{"formula": "Mg2VSbO6", "sg": "R3", "xc": "r2SCAN", "highest phonon frequency ω_max [cm-1]": 726, "frequency of the uppermost LO branch as q → 0 [cm-1]": 726, "phonon band centre [cm-1]": 393, "Debye temperature from the mean lattice vibrational frequency [K]": 754, "maximum phonon gap [cm-1]": 44, "zero-point vibrational energy [meV atom⁻¹]": 73.1}
{"formula": "LiBeN2H5F4 (lithium hydrazinium fluoroberyllate)", "sg": "Pna21", "xc": "r2SCAN", "ion-clamped dielectric constant": 2.02, "phonon contribution to the static permittivity": 3.37, "n": 1.42, "refractive index anisotropy (Δn)": 0.012, "normal-incidence reflectance below the band gap": 0.030, "αe [Å³ per formula unit]": 6.59, "measured": "refractive index = 1.3985 (single crystal, at 644 nm, least principal value)"}
{"formula": "YScO3 (yttrium scandate)", "sg": "Ibca", "xc": "r2SCAN", "rms displacement u_rms of O along [100] at T = 298 K [angstrom]": 0.074, "rms vibrational amplitude of O in the b direction at 298 K [angstrom]": 0.074, "√⟨u_c²⟩ of O at 298 K [angstrom]": 0.073}
{"formula": "Mn3(PO4)2 (manganese(II) phosphate)", "sg": "P21/c", "case": "calculated at 300 K", "xc": "r²SCAN+U", "frequency below which phonons contribute 50% of κL [cm-1]": 64, "frequency below which phonons contribute 90% of κL [cm-1]": 238}
{"formula": "BaCu2F8 (barium copper fluoride)", "sg": "C2", "case": "calculated at 300 K", "xc": "r2SCAN", "frequency below which phonons contribute 50% of κL [cm-1]": 35, "frequency below which phonons contribute 90% of κL [cm-1]": 128}
{"formula": "SmBi2O4I", "sg": "P4/mmm", "case": "at 300 K", "xc": "r2SCAN", "κ_lat (a axis) [W/(m K)]": 7.9, "κph ∥ b [W/(m K)]": 7.9, "lattice thermal conductivity κl in the c direction [W/(m K)]": 1.2}
{"formula": "Sc6Ru7Al16", "sg": "Fm-3m", "xc": "r2SCAN", "Sc phonon band center [cm-1]": 186, "Ru phonon band center [cm-1]": 160, "Al phonon band center [cm-1]": 286}
{"formula": "In4Sn3O12 (indium tin oxide)", "sg": "P1", "xc": "r2SCAN", "electron Fröhlich parameter αe": 1.21, "e⁻ polaron binding energy [meV]": 69, "polaron effective mass m*p (electron) [m_e]": 0.25, "average longitudinal optical (LO) phonon energy [meV]": 56}